Calculations on substitutional N on an O site with added H near the amorphous Al2O3/amorphous InGaZnO4 interface (2.7 Å into the amorphous InGaZnO4 from interface 2) with TASK (remark: one site in one model; includes a wider rearrangement of the stack; an unsure charge correction; its depth differs with its charge; the same calculation in HSE06 missed its lab check) yield a +3/0 CTL referenced to the VBM of amorphous InGaZnO4 of 1.01 eV.
With TASK, we obtain for an O vacancy with 2 N in place of 2 O beside it near the interface of amorphous SiO2 on amorphous InGaZnO4 (1.3 Å into the amorphous InGaZnO4 from interface 1) (remark: one site in one model; a metastable level in HSE06; the glass itself may hold the carrier; includes a wider rearrangement of the stack; an unsure charge correction; the same calculation in HSE06 missed its lab check) a +2/+1 CTL referenced to the VBM of amorphous InGaZnO4 of 0.96 eV.